Calculated properties

r2SCAN ΔSCF on r2SCAN+rVV10 geometries run on pristine β-Si3N4(0001), surface N atom (bonded to 2 Si, and to Si of the adsorbate; 0.1 Å below the adsorbate-free surface's top heavy atom) beside the adsorbed product of the step SiMe3(NMe2) → SiMe3* + NMe2*, adsorption density 0.67 nm⁻² (remark: its lab check passed, but had no case like this; the surface is metastable, as it has a lower form; the product may have lower forms) finished: N 1s binding energy (referenced to the vacuum level of the adsorbate-free surface, calibrated to one measured line) = 403.06 eV, N 1s binding energy shift relative to the substrate peak = 0.42 eV, ΔBE_initial(N 1s) vs. substrate peak = 0.42 eV, final-state relaxation term in BE(N 1s) − BE(substrate N 1s) = 0.00 eV